Computed values

K2HfSeS2 (space group Cmcm) was studied in r²SCAN+rVV10, where its minimum Hf–Se interatomic distance equals 2.45 Å, its minimum Hf–S interatomic distance equals 2.50 Å and its minimum K–S interatomic distance equals 3.19 Å.

Zr3TiZn4 (space group P4/mmm) was studied in r²SCAN, where its minimum Ti–Zn interatomic distance equals 2.72 Å and its minimum Zr–Zn interatomic distance equals 2.87 Å.

Within r²SCAN, tetragonal Pt2MnAl (space group I4/mmm) is found to have a minimum Pt–Al interatomic distance of 2.68 Å and a minimum Pt–Mn interatomic distance of 2.68 Å.

monoclinic CeBiBr6 (space group C2/m) was studied in r²SCAN+rVV10, where its minimum Bi–Br interatomic distance equals 2.85 Å and its minimum Ce–Br interatomic distance equals 2.89 Å.

orthorhombic Mg2PaN3 (space group Immm) was studied in r²SCAN, where its minimum Mg–N interatomic distance equals 2.26 Å and its minimum Pa–N interatomic distance equals 2.26 Å.

Within r²SCAN, D022-ScAl3 (space group I4/mmm) is found to have a distance between nearest aluminum atoms of 2.83 Å and a minimum Sc–Al interatomic distance of 2.83 Å.

orthorhombic GaSeCl (space group Pnnm) was studied in r²SCAN+rVV10, where its minimum Ga–Cl interatomic distance equals 2.16 Å and its minimum Ga–Se interatomic distance equals 2.43 Å.

Within r²SCAN+rVV10, Fr2PtSb (space group Amm2) is found to have a minimum Pt–Sb interatomic distance of 2.56 Å and a minimum Fr–Pt interatomic distance of 3.48 Å.

Within r²SCAN, triclinic Ge11Si18As3 (space group P1) is found to have a distance between nearest silicon atoms of 2.31 Å, a minimum Si–As interatomic distance of 2.35 Å and a minimum Ge–Si interatomic distance of 2.37 Å.

Within r²SCAN, rhombohedral Y3Pd8In (space group R3m) is found to have a distance between nearest palladium atoms of 2.67 Å, a minimum Pd–In interatomic distance of 2.99 Å and a minimum Y–Pd interatomic distance of 3.02 Å.

Within r²SCAN, Ba9In3O2 (space group P-3m1) is found to have a minimum Ba–O interatomic distance of 2.65 Å and a minimum Ba–In interatomic distance of 3.92 Å.

rhombohedral SrTh(CN2)3 (space group R3) was studied in r²SCAN, where its minimum C–N interatomic distance equals 1.22 Å, its minimum Th–N interatomic distance equals 2.39 Å and its minimum Sr–N interatomic distance equals 2.61 Å.